DFT results

1. free-standing Hf₀.₅Zr₀.₅O₂ slab (parent phase: polar orthorhombic Pca21, orientation: (110), cation layers: 8), polar axis c, Hf and Zr in alternate planes, with 3 × (O added as a peroxide) on each face per 37 Å² cell: r²SCAN+rVV10 (remark: not checked against measurements) ⟨q_Bader⟩ of cations in cation layer 7 (numbered from the higher-E_vac side) 2.67 e, ⟨q_Bader⟩ of cations in cation layer 8 (numbered from the higher-E_vac side) 2.61 e